Compound	Case	Method	Remark	¹⁷O QCC (C_Q) [MHz]
amorphous InGaZnO₄ (a-InGaZnO₄)	O atom (bonded to 2 Ga and 1 Zn at 1.80 to 2.06 Å), melt-quench model no. 2, without defects	HSE06 on r2SCAN geometries	such values missed their lab check; a learned potential made the glass	5.78